We ran r2SCAN's bands fitted to HSE06's (with spin-orbit coupling) on mercury(I) tungstate [C2/c, No. 15] (temperature: 900, bands: hse06, carriers: holes, doping: 19) and found that its E_g used (HSE06+SOC) is 2.76 eV.
When hafnium(IV) selenide [P-3m1, No. 164] (temperature: 600, bands: hse06, carriers: electrons, doping: 19) is calculated with r2SCAN's bands fitted to HSE06's (with spin-orbit coupling), the E_g used (HSE06+SOC) is 0.65 eV.
When AgCd2InS4 [Pmn21] (temperature: 600, bands: hse06, carriers: holes, doping: 19) is calculated with r2SCAN's bands fitted to HSE06's (with spin-orbit coupling), the E_g used (HSE06+SOC) is 1.89 eV.
When In2TeSe4 [C2/m, No. 12] (temperature: 300, bands: hse06, carriers: electrons, doping: 19) is calculated with r2SCAN's bands fitted to HSE06's (with spin-orbit coupling), the E_g used (HSE06+SOC) is 1.33 eV.
We ran r2SCAN's bands fitted to HSE06's (with spin-orbit coupling) on PbSnTe2 [R-3m] and found that its E_g used (HSE06+SOC) is 0.06 eV.
When CdZnTe2 [I-42d, No. 122] is calculated with r2SCAN's bands fitted to HSE06's (with spin-orbit coupling), the E_g used (HSE06+SOC) is 1.61 eV.
We ran r2SCAN's bands fitted to HSE06's (with spin-orbit coupling) on Zn5Se4S [R3m] and found that its E_g used (HSE06+SOC) is 2.24 eV.
When wurtzite magnesium selenide [P63mc, No. 186] is calculated with r2SCAN's bands fitted to HSE06's (with spin-orbit coupling), the E_g used (HSE06+SOC) is 3.56 eV.